Calculated properties

When an O atom (bonded to 2 In, 1 Ga and 1 Zn at 2.00 to 2.16 Å) in reduced-density amorphous InGaZnO4 (ρ = 5.53 g cm⁻³) (quenched, defect-free, sample ID 6) is calculated with LAK on r2SCAN geometries (remark: such values missed their lab check; a learned potential made the glass), the quadrupole coupling C_Q of ¹⁷O is -2.84 MHz.